Simulation summary

PBE gives CrTaO₄ (space group Cmmm, #65) (-3% (001) biaxial strain) a net magnetic moment of 0.5 μB per atom.

HSE06@PBE predicts that LiTaO₃ (space group P4/mbm, #127) has a calculated band gap of 4.2 eV. When LiTaO3 (R3c) is measured, the band gap is 4.8 eV.

RPBE gives Mn₅Si₃ (space group P6₃/mcm, #193) a calculated band gap of 0.0 eV. Experimentally, it has a band gap of 0 eV (metallic, no gap).

vdW-DF-cx predicts that an atomically thin sheet of Nb₂W₂MoS₁₀ has a work function of 5.9 eV.